Computed values

ScPtAl (#62) by phonons alone in r2SCAN, at 300 K => r2SCAN electron mean free path at room temperature 6.9 nm
BaSrSc6Ti2Os6Sb2 (P4mm) by phonons alone in r2SCAN, at 300 K => r2SCAN electron mean free path at room temperature 9.6 nm
LaNi<sub>2</sub>Ir<sub>3</sub> (#191) by phonons alone in r2SCAN, at 300 K => r2SCAN electron mean free path at room temperature 4.3 nm
LaRh (#194) by phonons alone in r2SCAN, at 300 K => r2SCAN electron mean free path at room temperature 13.9 nm